Simulation summary

A Cl atom (bonded to Ge of the surface; accepting an H bond from O) of reacted HCl (split into Cl (on Ge) and H2O (with OH from the slab, with no bond to the surface)) on Ge(100)-(2×1) with one OH and one H coadsorbed on each dimer in a non-alternating arrangement along the row (adsorbed at an areal density of 0.78/nm²) was studied in r2SCAN+rVV10 (remark: other products may be lower), where its bond length Cl-Ge (to the surface) equals 2.23 Å, its hydrogen-bond length from H to its acceptor (accepted from O) equals 2.45 Å and its height above the adsorbate-free surface's top heavy atom equals 0.4 Å.